Simulation summary

GaZnCuSe3 [Cm], zinc vacancy, in the growth that favours it most
functional: r²SCAN with HSE06 band edges
remark: further charges may be stable
formation energy in the -1 charge state with the Fermi level at the valence band maximum: 0.91 eV
formation energy in the -2 charge state with the Fermi level at the valence band maximum: 1.54 eV

baddeleyite-type HfO2, calcium-tantalum pair (Ca_Hf–Ta_Hf)
functional: HSE06 hybrid DFT
remark: the host may rearrange around Ca_Hf(0)
binding energy for neutral defects (positive = bound): 3.42 eV

HfSiO4 [I41/amd], P on Si's site next to a vacancy of Si
functional: PBE0
remark: P_Si–v_Si(+1) can rearrange into a lower defect; P_Si–v_Si can rearrange into a lower defect; v_Si(0) can rearrange into a lower defect; v_Si can rearrange into a lower defect
binding energy for P_Si^{•} + V_Si^{×} → (P_Si–V_Si)^{•} (positive = bound): 0.11 eV

(100)-oriented Ga3Ru surface [P4_2/mnm], a half-occupied layer of Ga termination above RuGa2
functional: r2SCAN meta-GGA
Ga surface-atom displacement along the outward normal, referenced to the slab center: -0.12 angstrom

Ca2BiO6As [Cmc2_1], calcium vacancy
functional: r²SCAN with HSE06 band edges
no. of unpaired electrons for defect charge +2: 2
no. of unpaired electrons for defect charge +1: 1
no. of unpaired electrons for defect charge 0: 0.00
no. of unpaired electrons for defect charge -1: 1
no. of unpaired electrons for defect charge -2: 0.00

GeSSe (Se content 50%) [Pnma], chemically disordered alloy
functional: r²SCAN+rVV10
average nearest-neighbor distance d(Ge–S): 2.43 angstrom
average nearest-neighbor distance d(Ge–Se): 2.55 angstrom

(001)-oriented Co9Si4B2 surface [I-42m], CoB (out of CoB2) termination above 2 Si and, on the other side, B (out of CoB2) termination above 2 Si
functional: r2SCAN meta-GGA
γ_avg: 2.14 J m⁻²
average isotropic surface stress (positive = tensile): 1.0 N/m

GaScMgO4 [Imma], aluminum incorporated on the magnesium sublattice, in the growth that favours it most
functional: r²SCAN with HSE06 band edges
defect formation energy E^f for a mid-gap Fermi level: -0.53 eV

GaAl2As3 [Cc], As on Ga's site, in the growth that favours it most
functional: r²SCAN with HSE06 band edges
defect formation energy E^f for a mid-gap Fermi level: 1.66 eV

(0001)-oriented Al2Pd3Sr surface [P6/mmm], SrAl2 termination above 3 Pd
functional: r2SCAN meta-GGA
work function φ: 3.6 eV

Ba2MnZn2As2O2 [I4/mmm], (001) surface, ending in half a plane of Ba over As
functional: r2SCAN meta-GGA
work function φ: 1.1 eV

Hf(S0.2405Se0.7595)2 [P-3m1], chemically disordered alloy
functional: r²SCAN+rVV10
average nearest-neighbor distance d(Hf–S): 2.54 angstrom
average nearest-neighbor distance d(Hf–Se): 2.67 angstrom

BaLa2In2O7 [P42/mnm], (001) surface, ending in O over 2 In, from the bulk band edges
functional: HSE06 hybrid DFT
CBM depth below vacuum: 1.7 eV

Gd0.25Y0.75AlO3 [Pnma], chemically disordered alloy
functional: r2SCAN meta-GGA
E_form: -3.6 eV per atom

PbB4O7 [Pmn2_1], hydrogen interstitial, in the growth that favours it most
functional: r²SCAN with HSE06 band edges
defect formation energy E^f for a mid-gap Fermi level: 1.30 eV

(31-1)-oriented C6H12CaMnO12 surface [C2/c], H (out of CH4O) termination above H, HO (out of HO2), a half-occupied layer of H2O2, O (out of HO2), CH3O (out of CH4O) and O, from the bulk band edges
functional: r²SCAN+U+rVV10
VBM depth below vacuum: 5.1 eV